Crystal & Space group & Case & Functional & Remark & Result \\
\hline
C & Fd-3m & Ag on C's site, in its lowest form at each charge & r2SCAN meta-GGA & - & V$_{rel}$ (q = 0) 14.1 Å³; formation energy sensitivity to equibiaxial tensile strain in the (001) plane for the defect with charge 0, ∂E$_{form}$/∂ε -708 meV/%; strain derivative of the defect formation energy under uniaxial tension along [110], charge state 0 -349 meV/% \\
amorphous HfO2 with 6.7 OH per nm² & - & reaction O-H* + Hf(MeCp)2Me2 → O-Hf(MeCp)Me2* + MeCpH (Hf(MeCp)2Me2 = dimethylbis(methylcyclopentadienyl)hafnium) at a full inhibitor layer of butanethiol (bound by BuSH + OH* → C4H9S* + H2O; 3.3 per nm²), less one molecule per cell,, 1.19 nm² cell & rev-vdW-DF2//r2SCAN+rVV10 & not checked against measurements; one patch of a glass that a learned potential made; the separated products may be too high & ΔE$_{rxn}$ (separated reactants → separated products) -0.37 eV \\
amorphous phase of InGaZnO$_4$ (3 K/ps quench) & - & O atom (neighbours Ga at 1.86 Å (which has 3 O), Zn at 1.95 Å (4 O), Zn at 2.09 Å (5 O), In at 2.27 Å (6 O); 3.51 Å from the defect) at an O vacancy holding one H (charge 0; as H on metal; the missing O was bonded to 1 In, 1 Ga and 1 Zn; nearest metals Ga at 2.0 Å, In at 2.0 Å, Zn at 2.1 Å, Zn at 2.8 Å and Ga at 3.0 Å) & HSE06 on r2SCAN geometries & not checked against measurements; a learned potential made the glass; it may ionize in a larger cell; this form is never the stable one in HSE06 & isotropic hyperfine interaction constant of the ¹⁷O nucleus -43.3 MHz; principal ¹⁷O HFCC (smallest in magnitude) -35.8 MHz; intermediate-magnitude ¹⁷O A-tensor principal component -36.1 MHz; principal ¹⁷O hyperfine coupling constant of largest magnitude -58.0 MHz \\
reaction TiF$_4$* + AlH$_2$* → AlH$_2$F* + TiF$_3$* on the Al-terminated Al$_3$Ti(110) surface & - & - & r2SCAN+rVV10//rev-vdW-DF2 & the same calculation in rev-vdW-DF2 missed its lab check; the saddle has no imaginary mode on a rigid slab & activation barrier from reactants adsorbed at infinite separation 0.59 eV \\
formation of SiCl$_3$ and CH$_4$ from SiHCl$_3$ and CH$_3$ via gas-phase abstraction & - & - & transition-state theory with Eckart tunneling on PW6B95-D3(BJ)//ωB97X-D3(BJ) & - & common logarithm of the high-pressure limiting rate coefficient in cm³ molecule⁻¹ s⁻¹ at 100 °C -14.1; common logarithm of the high-pressure limiting rate coefficient in cm³ molecule⁻¹ s⁻¹ at 200 °C -13.7; common logarithm of the high-pressure limiting rate coefficient in cm³ molecule⁻¹ s⁻¹ at 300 °C -13.5; common logarithm of the high-pressure limiting rate coefficient in cm³ molecule⁻¹ s⁻¹ at 400 °C -13.3 \\
gas-phase dissociation TiCpBr2⁺ → TiBr2⁺ + Cp & - & - & ωB97M-V//ωB97X-D3(BJ) & not checked against measurements & dissociation energy D_0 4.17 eV \\
Ti(C$_6$H$_6$)$_2$ adsorbate on γ-phase TiAl(110) with Al termination & - & - & r2SCAN+rVV10//rev-vdW-DF2 & the same calculation in rev-vdW-DF2 missed its lab check on binding energies; the slab's lower magnetic state isn't used & harmonic-oscillator adsorption free energy at 10 Pa, 200 °C 0.53 eV; harmonic-oscillator adsorption free energy at 10 Pa, 300 °C 0.78 eV; harmonic-oscillator adsorption free energy at 10 Pa, 400 °C 1.03 eV \\
diamond cubic silicon & - & ($\mathrm{V_{Si}}$ + $\mathrm{Ge_{Si}}$) complex, charge -1, spin 3/2, about C3v symmetry, nucleus: Si with 4 Si at 2.36 to 2.37 Å, 6.54 Å from the atom with the most spin, mean of 3 alike & HSE06 hybrid DFT & the ground state is unsure & ∫(ρ↑ − ρ↓) dV over the atom's Voronoi cell 0.030 electrons; s contribution to the site's PAW-sphere spin magnetisation 0.002 electrons; local p-channel spin population (PAW-sphere projection) 0.011 electrons; d-projected spin magnetization within the atom's PAW sphere 0.001 electrons \\
the reaction Ti(NH2)Br3* → TiBr3* + NH2* on N/Ti-terminated TiN(100) & - & - & harmonic transition-state theory on rev-vdW-DF2 & this method missed its lab check on barriers & lg(k$_{fwd}$/s⁻¹) at 200 °C -4.4; lg(k$_{fwd}$/s⁻¹) at 300 °C -1.2; lg(k$_{fwd}$/s⁻¹) at 400 °C 1.0; log10 of the reverse rate constant in s⁻¹ at 300 °C, per site at unit coverages 11.0 \\
HCO* dissociation to CO* + H* at the (110) surface of tungsten & - & - & optB88-vdW//rev-vdW-DF2 & not checked against measurements & reaction energy relative to isolated adsorbed species, without coadsorbate interactions 0.01 eV \\
a-InGaO (In:Ga = 1:2) & - & O atom (bonded to 2 Ga; to 1 In and 2 Ga without the defect; 3.16 Å from the defect) at an O vacancy holding two H (charge 0; as two H on metals; the missing O was bonded to 1 In and 2 Ga; nearest metals Ga at 1.9 Å, In at 2.4 Å, In at 3.1 Å, Ga at 3.3 Å and Ga at 3.4 Å) & r2SCAN meta-GGA & such values missed their lab check; a learned potential made the glass; includes a lasting rearrangement of the glass & C_Q(¹⁷O) -4.59 MHz; quadrupolar asymmetry parameter η$_Q$ 0.79 \\
amorphous InGaZnO_x (In/Ga/Zn molar ratio 2/2/1) & - & O atom (bonded to 1 In, 1 Ga and 2 Zn; 3.01 Å from the defect) at interstitial H (charge -1; as H on metal; nearest metals Zn at 1.6 Å, In at 1.9 Å, In at 3.0 Å, Zn at 3.3 Å and Zn at 3.3 Å) & LAK on r2SCAN geometries & such values missed their lab check; a learned potential made the glass; usually not the lowest form at this charge; includes a lasting rearrangement of the glass & C_Q(¹⁷O) 2.66 MHz \\
homogeneous gas reaction in which SnCl$_4$ and Si$_2$H$_6$ swap ligands to yield SnHCl$_3$ and SiH$_3$SiH$_2$Cl & - & - & PBE0-D3(BJ)//ωB97X-D3(BJ) & not checked against measurements & singlet TS enthalpy relative to isolated reactants (T = 298 K) 111.7 kJ/mol \\
gaseous Ba(OH) & - & name: hydroxobarium & B2GP-PLYP-D3(BJ)//ωB97X-D3(BJ) & not checked against measurements & vertical IE 4.54 eV; adiabatic ionization energy 4.52 eV; electron affinity (vertical) 0.58 eV; EA_ad 0.62 eV; vertical electron detachment energy of the anion 0.62 eV \\
formation of the SnFCl$_2$⁺/Cl⁻ ion pair in electron collisions with free SnFCl$_3$ molecules & - & - & CCSD(T)//ωB97X-D3(BJ) & not checked against measurements & thermochemical threshold E$_{th}$(0 K) 9.10 eV \\
tetragonal PbZr$_{0.5}$Ti$_{0.5}$O$_3$(001) thin film (space group P4mm) with copper (001) top and bottom electrodes shorted together & - & 17 cation planes thick, ending in PbO, ordered alloy, fcc Cu strained to fit the film, single domain & r2SCAN+rVV10 & the same calculation in HSE06 missed its lab check; an interface reacted & electron Schottky barrier height with polarization pointing away from the interface 1.02 eV; electron Schottky barrier height with polarization pointing toward the interface 0.96 eV; depth of the valence-band maximum below the electrode Fermi level (P away from the interface) 1.77 eV; p-type SBH (polarization into the interface) 1.83 eV \\
gaseous SbI3 & - & name: antimony triiodide & binary-encounter-Bethe (BEB) theory on Hartree-Fock orbitals with an ωB97M-V threshold & not checked against measurements & 10 eV total electron ionisation (EI) cross-section 0.265 Å²; 12 eV total electron ionisation (EI) cross-section 2.27 Å²; 15 eV total electron ionisation (EI) cross-section 6.33 Å²; 20 eV total electron ionisation (EI) cross-section 11.5 Å²; 30 eV total electron ionisation (EI) cross-section 17.1 Å²; 50 eV total electron ionisation (EI) cross-section 19.9 Å² \\
gas-phase ion-pair formation e⁻ + RhCp(CO)(NCMe) → RhCp(CO)⁻ + MeCN⁺ + e⁻ & - & NCMe: acetonitrile & ωB97M-V//ωB97X-D3(BJ) & not checked against measurements & thermochemical threshold E$_{th}$(0 K) 11.67 eV \\
alpha-gallium nitride & - & $\mathrm{B_{Ga}}$ center, charge +1, spin 1/2, about C3v symmetry, nucleus: N with 4 Ga at 1.94 to 1.95 Å, 2.98 Å from the atom with the most spin, mean of 3 alike & HSE06 hybrid DFT & - & ¹⁴N Fermi contact hyperfine constant 4.12 MHz; dipolar hyperfine coupling T of ¹⁴N (A∥ = A$_{iso}$ + 2T) 2.45 MHz; e²Qq/h (¹⁴N) 0.20 MHz; electric field gradient asymmetry parameter 0.45; ∫(ρ↑ − ρ↓) dV over the atom's Voronoi cell 0.042 electrons; s contribution to the site's PAW-sphere spin magnetisation 0.002 electrons \\
[MgCl(H$_2$O)$_5$]⁺(aq) → [MgCl(H$_2$O)$_4$]⁺(aq) step (octahedral → TBP, both in the singlet state) & - & water gained or lost referenced to the liquid & ωB97M-V/SMD//B3LYP-D4 with no outer waters & not checked against measurements & standard Gibbs energy change at 25 °C 13.9 kJ/mol \\
gaseous Ir(CH2CHCH2)(SiH2Cl)Cl(CO)2 & - & - & ωB97X-D3(BJ) & - & electric dipole moment 4.80 D \\
tetragonal SrCu$_2$Sb$_2$ & P4/nmm & r2SCAN-optimized geometry & r2SCAN + SOC + Boltzmann transport with a constant mean free path & the same calculation in r2SCAN missed its lab check; so anisotropic that a polycrystal's value can lie far from the mean & initial slope dρ_H/dB of the ordinary Hall resistivity for B ∥ a at 295 K (negative if electron-like) 7.47 ×10⁻¹⁰ m³/C; low-field ordinary Hall coeff. (295 K, B ∥ c, n-type negative) 2.71 ×10⁻¹⁰ m³/C; ordinary ⟨R$_H$⟩ (295 K, B → 0, orientation average) 5.88 ×10⁻¹⁰ m³/C \\
polar Pca2₁ HfO$_2$ containing Sm on 6.25% of cation sites together with compensating O-site vacancies on 1.56% of O sites & - & σ = 0, Hf$_{30}$Sm$_2$O$_{63}$ SQS (one configuration), monodomain, direction 1 = longest axis, direction 3 = +P defined from the fluorite structure & HSE06 hybrid DFT & not checked against measurements & elastic stiffness C$_{44}$ 92 GPa; elastic stiffness C$_{55}$ 77 GPa; elastic stiffness C$_{66}$ 117 GPa \\
first transition state in the aqueous cleavage of the Si-Si bond of Si(SiH3)(CH3)(OH)-SiH3 (a cluster model of silicon with carbon) by water & - & 3 further explicit waters, in pure water, direct path with no adduct; at this point: Si-O forms, Si-Si breaks and H transfer & ωB97M-V/SMD//B3LYP-D4 & - & Si-Si Wiberg bond order (bond to the leaving group) 0.28; IAO charge on the central Si atom 1.28 e; IAO partial charge of the leaving silicon atom -0.20 e; WBI of the forming Si–O bond 0.60 \\